When a surface Ru atom (bonded to 9 Ru, and to O of the adsorbate; 1.2 Å below the adsorbate-free surface's top heavy atom) beside intact adsorbed CO2 on Ru(0001), with a quarter layer of O in hcp hollows (2×2) (coverage 0.99 per nm²) is calculated with RPBE ΔSCF on r2SCAN+rVV10 geometries, the core-level Ru 3d5/2 binding energy (from the Fermi level, calibrated to one measured line) is 279.60 eV and the core-level Ru 3d5/2 binding-energy shift (relative to the substrate's own line) is -0.39 eV. We ran r2SCAN ΔSCF on r2SCAN+rVV10 geometries on a surface Ru atom (bonded to 6 Al and 4 Ru, and to Si of the adsorbate; level with the adsorbate-free surface's top heavy atom) beside reacted SiF4 (split into F3Si (on Ru) and F (on Al and Ru)) on bare (110) face of RuAl (adsorption density 1.00 nm⁻²) (remark: its lab check passed, but had no case like this; its calibration, in a metal, may not carry over; other products may be lower) and found that its core-level Ru 3d5/2 binding energy (from the Fermi level, calibrated to one measured line) is 278.91 eV.